crystal  symmetry  theory  shear modulus [GPa]  Young's modulus [GPa]
CdAs4  P2_1/c, No. 14  r2SCAN meta-GGA  21  55